Calculated properties

Crystal & Space group & System & Functional & Remark & Result \\
\hline
protonolysis reaction WBr5(g) + HCl(g) → WBr4Cl(g) + HBr(g) & - & - & r2SCAN-D4//ωB97X-D3(BJ) & the same calculation in ωB97M-V missed its lab check on transition metals' reaction enthalpies; strong spin-orbit coupling is left out & ΔH_rxn at 298 K -1.4 kJ mol⁻¹ \\
bixbyite In2O3 & Ia-3 & Sn on In's site next to a vacancy of In, on the In site with 6 O neighbours at a mean 2.18 Å and the In site with 6 O neighbours at a mean 2.19 Å, net spin 1 μB at charge +1 and 0 μB at charge 0 & HISS & one charge is never the lowest (negative U); this method missed its lab check & (0/+1) CTL above the VBM 2.39 eV; (0/+1) CTL below the CBM 1.16 eV \\
a-InGaZnO (In:Ga:Zn = 5:1:3) & - & O atom (bonded to 1 In and 2 Zn; 1.89 Å from the defect) at an O vacancy holding two H (charge +2; as one H on metal and a hydroxyl; the missing O was bonded to 2 In, 1 Ga and 1 Zn; nearest metals In at 2.2 Å, Zn at 2.2 Å, In at 2.3 Å, Ga at 2.3 Å and In at 3.4 Å) & DFT (r2SCAN) & such values missed their lab check; a learned potential made the glass & oxygen-17 quadrupolar coupling C_Q 4.45 MHz; asymmetry parameter η of the electric field gradient tensor 0.82 \\
β-Si3N4 & P63/m & Ge on Si's site next to P on Si's site, in its lowest form at each charge & hybrid DFT (HSE06) & its two charges lie on unlike sites or axes; not checked against measurements & (-1/+1) CTL above the VBM 3.97 eV; pressure coefficient of ε(+1/-1) − E_V 16 meV/GPa; pressure coefficient of E_C − ε(+1/-1) -2 meV/GPa \\
Rh & Fm-3m, no. 225 & substitutional-interstitial Al-H pair (Al on the Rh site), 108 atoms in the defect-free supercell & DFT (r2SCAN) & - & Al–H distance in the lowest-energy configuration found 3.30 Å \\
w-AlN & - & Zr_Al-Si_Al pair, charge 0, spin 1, about C1 symmetry, nucleus: Al with 4 N at 1.84 to 1.91 Å, 3.19 Å from the atom with the most spin & hybrid DFT (HSE06) & the sign means little, as η is near 1 & ²⁷Al nuclear quadrupole coupling constant (NQCC) 3.31 MHz; η_Q 0.94 \\
gaseous SiH3(CH2Ph) & - & name: (benzyl)silane & binary-encounter-Bethe (BEB) theory on G0W0 levels//ωB97X-D3(BJ) & not checked against measurements & electron impact energy at maximum σ_ion 69 eV \\
β-Ga2O3 & C2/m & Fe on Ga's site next to Li on Ga's site, charge -1, spin 2, on the Ga site with 4 O at a mean 1.84 Å and the Ga site with 6 O at a mean 2.00 Å, about C1 symmetry, nucleus: O with 3 Ga at 1.88 to 2.09 Å and 1 Fe at 2.01 Å, 2.01 Å from the atom with the most spin & DD-PBE0 on HSE06 geometries & - & isotropic ¹⁷O hyperfine constant A_iso -9.61 MHz; anisotropic ¹⁷O hyperfine coupling constant b (A∥ = a + 2b) -2.04 MHz; ¹⁷O nuclear quadrupole coupling e²Qq/h -2.09 MHz; spin density integrated over the atom's Voronoi cell 0.042 electrons \\
θ-Al2O3 & C2/m, no. 12 & Si_Al-Mg_Al pair, charge -1, spin 1/2, on the Al site with 4 O at a mean 1.77 Å and the Al site with 6 O at a mean 1.93 Å, about C1 symmetry, nucleus: Al with 4 O at 1.77 to 1.82 Å, 2.56 Å from the atom with the most spin & PBEsol on HSE06 geometries & this charge is never the stable one; the isotropic part lacks core polarization & isotropic ²⁷Al HFCC 145 MHz; ²⁷Al anisotropic hyperfine constant b (A∥ = a + 2b) 12.7 MHz \\
ScCl3 + GeH4 → ScHCl2 + GeH3Cl (gas-phase ligand exchange) & - & - & collision-limit rate theory on PBE0-D3(BJ)//ωB97X-D3(BJ) & not checked against measurements; no saddle was found, and the real rate may be far lower & log10 k_∞ at 100 °C (upper limit, k_∞ in cm³ molecule⁻¹ s⁻¹) -29.9; log10 k_∞ at 200 °C (upper limit, k_∞ in cm³ molecule⁻¹ s⁻¹) -25.2; log10 k_∞ at 300 °C (upper limit, k_∞ in cm³ molecule⁻¹ s⁻¹) -22.1; log10 k_∞ at 400 °C (upper limit, k_∞ in cm³ molecule⁻¹ s⁻¹) -19.9 \\
a-GaZnO (Ga:Zn = 1:1) & - & O atom (bonded to 3 Ga at 1.83 to 1.98 Å), defect-free quenched configuration #8 & DFT (r2SCAN) & such values missed their lab check; a learned potential made the glass & oxygen-17 quadrupolar coupling C_Q 4.57 MHz; asymmetry parameter η of the electric field gradient tensor 0.28 \\
Si(CH3)2(OC(CH3)(CHC(CH3)(O))) on Cu(111) & - & - & rev-vdW-DF2 & - & shortest interfacial O–Cu bond, adsorbate O to surface Cu 2.06 Å; shortest interfacial Si–Cu bond, adsorbate Si to surface Cu 2.38 Å; longest carbon-carbon bond length in the adsorbate 1.50 Å; d_max(C-O) within the adsorbate 1.32 Å; O–Si bond length in the adsorbate 1.75 Å; d_max(Si-C) within the adsorbate 1.90 Å \\